formula; system; functional; remark; result
Ga dangling bond (backed by three N) with the Ga replaced by Mg, near the interface of Si3N4 on the polar faces of Al0.25Ga0.75N; within Al0.25Ga0.75N at 0.6 Å from interface 1, formed by Si3N4 and the metal-polar (0001) surface of Al0.25Ga0.75N; HISS; "one site in one model; a metastable level in HSE06; the defect moves or rebonds away from this site; the same calculation in HSE06 missed its lab check"; energy of the -1/-2 transition level relative to the valence-band edge of Al0.25Ga0.75N 3.49 eV
an N dangling bond (backed by three Ga) with added F near the interface of SiO2 on the polar faces of Al0.25Ga0.75N; 1.1 Å into the Al0.25Ga0.75N from interface 2, the N face, (000-1), of Al0.25Ga0.75N against SiO2; HISS; "one site in one model; a lower structure may be missing; the passivant also bonds to other atoms; a nearby site is lower; a lower state of another sort isn't counted; the same calculation in HSE06 missed its lab check"; energy of the +1/0 transition level relative to the valence-band edge of Al0.25Ga0.75N 0.10 eV